Compound & Space group & Case & Functional & Remark & Result \\
\hline
TiPd4 & I4/m & (0 0 1) slab, 7.7 Å film & HSE06 hybrid DFT & - & computed bandgap 0.0 eV \\
Rb2Zn2OS2 & C2/m & neutral Zn vacancy defect (Vac_{Zn}), 28-atom cell & r2SCAN meta-GGA & - & computed max. energy gap near EF 2.569 eV; computed energy gap between occupied and unoccupied states 0.086 eV \\
Pd2Te3 & R-3c & (10-11) slab, 11.5 Å film & HISS & doubtful: it includes the strain energy of another functional's geometry & surface energy γ 0.4 J m-2 \\
wolframite-type MgMoO4 & P2/c & P at the O position (P_{O}) (next to 1 Mg and 2 Mo), 12.5% P & rSCAN & - & cell spin magnetic moment 1 Bohr magnetons; maximum atom-resolved spin moment 0.759 Bohr magnetons \\
LiNbO3-type LiTaO3 & - & Rh at the Li position (Rh_{Li}), 1 in 8 & GGA-PBEsol & - & energy of substitution 5.6 eV \\
RbLiSnCl6 & P312 & - & GGA-PBEsol & - & incompressibility 14 GPa \\
Mn4FePtNi4 & P4/m & (1 1 0) slab, 4.7 Å film & HSE06 hybrid DFT & - & electronic density of states near the Fermi level (within about 0.2 eV) 0.321 states/eV per atom; spin polarization near EF -16.42 %; maximum atom-resolved spin moment 4.268 Bohr magnetons \\
W2MoVTe8 & Imm2 & neutral W vacancy defect (Va_{W}), 24-atom cell, from the pure elements & rVV10 & - & E_form 1.9 eV \\
ordered InSe0.5S0.5 & P2/m & - & HSE03+SOC & - & computed bandgap 1.0 eV \\
GeSb2Te4 & R3m & - & SCAN & - & computed max. energy gap near EF 0.236 eV; computed energy gap between occupied and unoccupied states 0.236 eV \\
Mg3YCu8 & Cm & Mn at the Cu position (Mn_{Cu}) (site 1 of 4), 1 in 24 & GGA-PBEsol & - & electronic density of states near the Fermi level (within about 0.4 eV) 0.490 states/eV per atom; spin polarization near EF -5.95 %; cell spin magnetic moment 3.273 Bohr magnetons; maximum atom-resolved spin moment 3.090 Bohr magnetons \\
Rb3RhCl2F4 & C2/m & - & GGA-PBEsol & doubtful & average electron effective mass 3.46 m_e \\
ordered In0.75Ga0.25Se & P-1 & Cd at the In position (Cd_{In}) (site 3 of 3), 1 in 12 & PET-OMat-S+D3(BJ) (machine-learned potential) & - & energy of substitution 0.6 eV \\
ZrSSe & P63mc & Cl substituting for S, 1 in 8 & rVV10 & doubtful: the moment doesn't fit the electron count, so bands are partly filled on this k-mesh & cell spin magnetic moment 0.739 Bohr magnetons; maximum atom-resolved spin moment 0.116 Bohr magnetons \\
Hf3Se & Cmcm & (0 1 0) slab, 10.2 Å film & r2SCAN meta-GGA & - & surface energy γ 2.1 J m-2 \\
Sc2Co4MgZn & Amm2 & - & GGA-PBEsol & - & electronic density of states near the Fermi level (within about 0.4 eV) 1.012 states/eV per atom; G_Hill 62.65 GPa; isotropic Young's modulus in the Voigt–Reuss–Hill (VRH) scheme 162.7 GPa; highest Γ-point phonon frequency of the simulation cell 360.5 cm-1; E_mix (ref. ScCo2Zn and ScCo2Mg, both Cmcm) 12.12 meV per atom; ν (Hill average) 0.298 \\
Ge4S2SeTe & P2_1/m & - & GGA-PBEsol & - & G_Hill 26.85 GPa; isotropic Young's modulus in the Voigt–Reuss–Hill (VRH) scheme 66.16 GPa; ν (Hill average) 0.232; polycrystalline longitudinal sound velocity 3.775 km/s; polycrystalline transverse sound velocity 2.230 km/s; ΘD (elastic) 264.2 K \\
Ga6AlAs4Sb3 & Cm & neutral As vacancy defect (Vac_{As}) (site 3 of 4), 42-atom cell, from the pure elements & r2SCAN+D3(BJ) & doubtful: it includes the strain energy of another functional's geometry & E_form 3.7 eV \\
NbRuGe & P-6m2 & (11-20) slab, 8.5 Å film & r2SCAN+D3(BJ)+SOC & - & work function φ 4.4 eV \\
scheelite DyVO4 & - & (0 0 1) slab, 5.6 Å film & SCAN+rVV10 & - & conduction band minimum below the vacuum level 5.5 eV \\
Sn2Te & P2_1/m & - & optB88-vdW & - & computed bandgap 0.0 eV \\
Nb3Co4Ag & C2/m & - & PBEsol+DMFT & - & highest long-lived on-site d-electron moment in the paramagnetic (PM) phase 0.613 Bohr magnetons; largest instantaneous d-shell magnetic moment 1.752 Bohr magnetons; mass enhancement m*/m 1.686 \\
Fe5B2Si & I4/mcm & Be substituting for Si, 1 in 4 & MACE-MPA-0 (machine-learned potential) & - & energy of substitution 0.7 eV \\
AmCl3 & P6_3/m & (0001) slab, 8.2 Å film & LDA+U & - & conduction band minimum below the vacuum level 5.5 eV \\